Computed values

We ran ωB97M(2) with measured sublimation enthalpies on the reaction Ru(CH2CHCHCH2)(CO)3(g) + 2 H2(g) → Ru(s) + 3/2 C2H4(g) + 3 CO(g) + CH4(g) (remark: the same calculation in ωB97M-V missed its lab check) and found that its reaction enthalpy at 298 K is 1.06 eV.

We ran HSE06 on r²SCAN geometries on a Ga atom (bonded to 5 O; 3.58 Å from the defect) at an O vacancy (charge +2; the missing O was bonded to 3 In; nearest metals In at 2.3 Å, In at 2.5 Å, In at 2.7 Å, Ga at 3.2 Å and Ga at 3.6 Å) in low-density amorphous InGaZnO4 (4.75 g/cm³) (remark: such values missed their lab check; a learned potential made the glass) and found that its C_Q(⁷¹Ga) is -13.6 MHz.

We ran PBEsol on rock salt GaN with Zn on 12.5% of the cation sites and compensating vacancies on 4.17% of the N sites (stress-free, one quasi-random Ga42Zn6N46 cell) (remark: not checked against measurements) and found that its cell parameter a is 4.257 Å.

When CH3N(CH3)CHC(CH2)O* → CH3N(CH2)CHC(CH2)O* + H* on Cu(111) is calculated with harmonic transition-state theory on r²SCAN+rVV10//rev-vdW-DF2 (remark: the same calculation in rev-vdW-DF2 missed its lab check on barriers), the log10 k_fwd (s⁻¹) at 200 °C is 6.5, the log10 k_fwd (s⁻¹) at 300 °C is 7.6, the log10 k_fwd (s⁻¹) at 400 °C is 8.4 and the common logarithm of the rate constant of the back reaction in s⁻¹ per site, at 300 °C and unit coverages is 9.8.

When m-phase HfO2 (P21/c) with a tin content of 25% of all cations (fully relaxed Hf24Sn8O64 supercell, one special quasi-random structure) is calculated with PBEsol (remark: not checked against measurements), the one third of the trace of the optical dielectric tensor is 4.94.

We ran r²SCAN with HSE06 band edges on a Ru-on-In substitution (RuIn) in InN (indium nitride) (remark: an unsure finite-size correction; less sure for a partly filled d or f shell; this method missed its lab check) and found that its ε(+3/+2) − E_v is 0.52 eV and its E_c − ε(+3/+2) is 0.16 eV.

When TiO2 in its anatase form (film with +0.5% equibiaxial strain in the (112) plane, C2/c symmetry, ideal anatase axes ordered a ≤ b, monodomain, cell fully clamped, 0 K) is calculated with LDA (remark: the same calculation in r2SCAN+rVV10 missed its lab check), the smallest principal component of the static permittivity tensor is 27.7, the middle eigenvalue of ε_static is 53.2 and the maximum static dielectric eigenvalue ε_max is 55.4.

When an H-occupied O vacancy in amorphous In-Ga oxide with In:Ga = 1:1 (mean of the values at the individual sites) is calculated with HSE06 (relaxed in HSE06) (remark: a learned potential made the glass; not checked against measurements; the RPA puts such levels lower in energy; some of its traps are shallow in r2SCAN, and may ionise in a larger cell), the E_c − ε(+1/-1) is -0.69 eV and the position of the +1/-1 charge-state transition below the conduction band bottom, once each charge state has taken any downhill hop is -0.81 eV.